DFT results

GaAl3As3Sb (space group Cm) / LDA / shortest bond length from As to its first coordination sphere 2.420 Å / longest As–neighbour distance in the first coordination sphere 2.478 Å
BaMgC2O6 (space group R-3c, No. 167), pressure: 12 GPa / GGA-PBEsol / hole effective mass (harmonic mean over directions) 2.034 m_0
TiWO5 (space group Amm2, No. 38), biaxially strained by -1.2% in the (001) plane / r²SCAN / energy difference ΔE with respect to the unstrained lattice 6.794 meV/atom / mean in-plane stress σ_∥ (positive = tensile) -6.736 GPa
AgAs2 (space group Pa-3, No. 205) / LDA / computed energy band gap 0.0 eV